With r²SCAN, we obtain for a Zn atom (bonded to 4 O; 3.30 Å from the defect) at an O vacancy holding one H (charge -1; as H on metal; the missing O was bonded to 2 Ga and 2 Zn; nearest metals Zn at 1.3 Å, Zn at 1.6 Å, Ga at 2.3 Å, In at 2.8 Å and Ga at 3.2 Å) in a-InGaZnO$_{4}$ cooled at a rate of 3 × 10¹² K/s (remark: such values missed their lab check; a learned potential made the glass; it may ionize in a larger cell; metals trap two of the electrons, and in HSE06 such forms are almost never as stable as charge +1) a ⁶⁷Zn quadrupole coupling constant (C_Q) of -14.3 MHz and a quadrupole asymmetry parameter η of 0.68.